DFT results

cubic In$_{2}$O$_{3}$, Be-for-In substitution (BeIn), charge 0, spin 1/2, on the In site with 6 O at a mean 2.19 Å, about C1 symmetry, nucleus: In with 6 O at 2.13 to 2.28 Å, 4.75 Å from the atom with the most spin by HSE06 (remark: a lower, rearranged state exists; the isotropic part lacks core polarization) → isotropic ¹¹⁵In hyperfine coupling a -39.3 MHz, axial ¹¹⁵In hyperfine coupling b (A∥ = a + 2b) 1.72 MHz